{"compound": "orthorhombic MoTi5", "space_group": "Cmmm, No. 65", "system": "on the lattice of V5Mo", "method": "DFT (r2SCAN)", "D(E) averaged from about 0.2 eV below to about 0.2 eV above EF [states/eV per atom]": 1.303}
{"compound": "B19 AuTi", "system": "+1.5% biaxial strain in the (001) plane, other dimensions held", "method": "r²SCAN+rVV10", "remark": "doubtful: the average over energy may be far from the value at the Fermi level itself, and can even change the other way", "D(E) averaged from about 0.2 eV below to about 0.2 eV above EF [states/eV per atom]": 0.752}
{"compound": "Ta6Te3S", "space_group": "Amm2", "system": "-3% uniaxial strain along [010]", "method": "optB86b-vdW", "D(E) averaged from about 0.2 eV below to about 0.2 eV above EF [states/eV per atom]": 0.605}
{"compound": "Mo4N3", "space_group": "I4/mmm", "system": "on the lattice of Nb4N3", "method": "GAM", "D(E) averaged from about 0.2 eV below to about 0.2 eV above EF [states/eV per atom]": 1.091}
{"compound": "Ge3Pb3C2", "space_group": "Pmm2", "method": "DFT (PBEsol)", "D(E) averaged from about 0.2 eV below to about 0.2 eV above EF [states/eV per atom]": 0.299}
{"compound": "orthorhombic Ga2NSb", "space_group": "Pmc2_1, No. 26", "method": "HISS", "D(E) averaged from about 0.2 eV below to about 0.2 eV above EF [states/eV per atom]": 0.100}
{"compound": "HfCuSn", "space_group": "F-43m", "system": "on the lattice of HfIrSn", "method": "SCAN", "D(E) averaged from about 0.2 eV below to about 0.2 eV above EF [states/eV per atom]": 0.500, "avg. Fermi velocity vF [10⁵ m/s]": 5.759}
{"compound": "L12 Ni3Ge", "space_group": "Pm-3m", "system": "-4.5% biaxial strain in the (111) plane, other dimensions held", "method": "LDA+SOC", "remark": "doubtful: the average over energy may be far from the value at the Fermi level itself, and can even change the other way", "D(E) averaged from about 0.2 eV below to about 0.2 eV above EF [states/eV per atom]": 0.516}